Computed values

| Formula | System | Method | Remark | Nuclear quadrupole coupling constant C_Q of ⁶⁷Zn [MHz] | EFG tensor asymmetry |
|---|---|---|---|---|---|
| a-InGaZnO<sub>4</sub> | Zn atom (bonded to 4 O and 1 H; to 5 O without the defect; 1.85 Å from the defect) at an O vacancy holding one H (charge -1; as H on metal; the missing O was bonded to 1 Ga and 2 Zn; nearest metals Zn at 1.9 Å, Ga at 2.0 Å, Zn at 2.1 Å, Ga at 2.6 Å and Zn at 2.9 Å) | r²SCAN | such values missed their lab check; a learned potential made the glass; metals trap two of the electrons, and in HSE06 such forms are almost never as stable as charge +1; includes a lasting rearrangement of the glass | 31.6 | 0.53 |